Computed values

| crystal | symmetry | case | functional | remark | magnetic moment per atom [Bohr magnetons per atom] | experimental value |
|---|---|---|---|---|---|---|
| TiVO$_4$ | I-4m2 | sheared by +4.5% between the [110] and [001] axes | DFT-LDA | - | 0.15 | - |
| ScCrGe$_2$ | Cmcm | - | GGA-PBEsol | - | 0.40 | - |
| CoTiO$_3$ | R-3 | under biaxial strain of +3% in the (10-10) plane, other dimensions fixed | GGA-PBE | - | 0.60 | - |
| WMo2ReS8 | P3m1 | - | PBE+D3(BJ) | - | 0.02 | - |
| NaFeO$_2$ | R-3m | +0.8% [0001] uniaxial strain | GGA-PBEsol | - | 0.25 | - |
| CrTe$_2$ | - | 2D slab, uniaxially strained in-plane by +1%, normal to a shortest lattice vector | GGA-PBE | - | 0.80 | - |
| titanium bismuth iron oxide (TiBiFe2O6) | R3 | -3% (11-20) biaxial strain | SCAN | - | 0.02 | - |
| CaMnSb$_2$ | I4/mmm | - | DFT-LDA | not the ground state | 0.83 | - |
| CoAl | Pmm2 | -2.25% [001] uniaxial strain | GGA-PBEsol | - | 0.32 | - |
| CrOCl | P2/c | - | SCAN | - | 0.00 | - |
| Cd$_3$MnTe$_4$ | Pmm2 | (001) in-plane biaxial strain of +4.5% | r²SCAN | - | 0.00 | - |
| FeMn$_2$Ni | P4/mmm | - | GGA-PBE | not the ground state; doubtful | 0.56 | - |
| L12 FePd$_3$ | - | (110) in-plane biaxial strain of +1.6% | r²SCAN | - | 1.10 | unstrained FePd3 (Cu3Au type, Pm-3m): saturation moment per atom 1.09 μB (0 K, ordered state) |
| SrFe$_2$Ge$_2$O$_8$ | P-3 | - | PBE+U | - | 0.00 | - |
| Mo4FeCoB4 | P4/m | +2% biaxial strain in the (110) plane, other dimensions held | r2SCAN+rVV10 | - | 0.37 | - |
| Mn3Co3AsSbP | P-6 | - | rev-vdW-DF2 | - | 1.05 | - |
| VSnAs2Cl2 | P2/m | - | HSEsol | - | 0.24 | - |
| PbFe2TiO6 | R3 | - | GGA-PBEsol | - | 0.00 | - |
| CoNi$_2$Cu | P2/m | -0.8% [010] uniaxial strain | GGA-PBE | - | 0.68 | - |
| Co$_3$Ge$_2$ | P-6m2 | - | GGA-PBEsol | - | 0.36 | - |
| CoPd | P-6m2 | +1.5% [0001] uniaxial strain | GGA-PBE | - | 1.14 | unstrained CoPd (Fm-3m): saturation moment per atom 1.16 μB (extrapolated to 0 K and infinite field, magnetic induction) |
| Fe$_3$Co$_2$ | Fmmm | (100) in-plane biaxial strain of +1% | GGA-PBEsol | - | 2.13 | - |
| VSeTe | - | 2D slab, fixed MoSeTe cell | DFT-LDA | - | 0.22 | - |
| LaFeO$_3$ | Pm-3m | fixed LaAlO$_3$ cell | r²SCAN | - | 0.70 | unstrained LaFeO3 (orthorhombic perovskite, Pnma): saturation moment per atom 0.0088 μB (single crystal, in a saturating field, weak ferromagnetic moment of canted antiferromagnet) |
| CrSb$_2$F$_{12}$ | P-1 | - | HSE | - | 0.27 | - |
| NbMoV$_2$S$_8$ | Pmmm | - | WC | doubtful | 0.03 | - |
| ZnNiFe4O8 | R3m | - | LDA+U | - | 1.57 | Zn0.5Ni0.5Fe2O4 (alloy, spinel, Fd-3m): saturation moment per atom 0.714 μB (low temperature) |
| MnOsCoNi5 | Pmm2 | - | r²SCAN | - | 1.25 | - |
| LuFe6Sn6 | P6/mmm | - | GGA-PBE | - | 0.00 | - |
| CrCo$_2$Ge Heusler alloy | - | at a pressure of 8 GPa | GGA-PBEsol | doubtful | 1.00 | - |
| Ca2CoAlO5 | Ima2 | - | PBE+U | - | 0.00 | - |
| CrTi$_2$HfN$_4$ | Pmmm | - | GGA-PBE | - | 0.22 | - |